Simulation summary

Q: What does r²SCAN give for Ga2Ni2Y (I4/mmm, No. 139)?
A: The volume-normalized absorption cross section of a small nanosphere in water (400–700 nm) is 23 μm²/μm³ and the volume-normalized absorption cross section of a small nanosphere in water (700–1350 nm) is 5.3 μm²/μm³.

Q: What does r²SCAN give for Ti8NiBi2 (C2/m)?
A: The V/N is 18 Å^3/atom.

Task: estimate the r2SCAN+rVV10 result for Tl4Ba3Sb4 (Immm, No. 71).
Answer: occupation n_5p per Ba atom 6.0, Ba 5p-band center vs. EF (occupied states) -14.03 eV, occupation n_6s per Tl atom 1.7, Tl 6s-band center vs. EF (occupied states) -5.92 eV, occupation n_6p per Tl atom 1.7 and occupation n_5s per Sb atom 1.7

Q: What does r2SCAN+U give for Np3Cs4O10 (I4/mmm, No. 139)?
A: The occupation n_5p per Cs atom is 5.9, the mean energy of the filled cesium 5p states measured from the valence band edge is -8.13 eV, the occupation n_6d per Np atom is 1.6, the mean energy of the filled neptunium 6d states measured from the valence band edge is -4.36 eV, the occupation n_5f per Np atom is 3.7 and the mean energy of the filled neptunium 5f states measured from the valence band edge is -2.37 eV.